DFT results

* SrSnS3 (R3m): GGA-PBE electron effective mass m* 0.25 m0